TiGe (P-3m1); PET-MAD-S 1.6 (machine-learned potential); E_form 0.10 eV per atom
BiSbSeTe2 (R3m); GGA-PBE (remark: doubtful: it includes the strain energy of another functional's geometry); E_form -0.23 eV per atom
Co2PCl (P-4m2); GGA-PBE; E_form 0.02 eV per atom
Ti5Nb3 (Pm); SevenNet-0 (machine-learned potential); E_form 0.02 eV per atom
antiperovskite Ti3InC (Pm-3m); r²SCAN (remark: doubtful: it includes the strain energy of another functional's geometry); E_form -0.66 eV per atom
Sr4WFe3O12 (P4/mmm); GGA-PBE (remark: doubtful: it includes the strain energy of another functional's geometry); E_form -2.20 eV per atom
α-Sn2P2O7 (P21/c); MACE-MPA-0 (machine-learned potential); E_form -2.09 eV per atom
K3Bi2 (C2/c); PET-OMAD-S (machine-learned potential); E_form -0.34 eV per atom
Dy2Eu3Rh3 (P63/mcm); PBE+U; E_form -0.45 eV per atom
Y2ScInN4 (R3m); GGA-PBEsol; E_form -1.36 eV per atom
Fe5Co3 (Im-3m); r2SCAN+rVV10 (remark: doubtful: it includes the strain energy of another functional's geometry); E_form -0.18 eV per atom
Li2CO3 (C2/m); GGA-PBEsol; E_form -1.88 eV per atom [expt.: Li2CO3 (C2/c): formation enthalpy -1215.9 kJ/mol, or -2.1003 eV/atom (298 K)]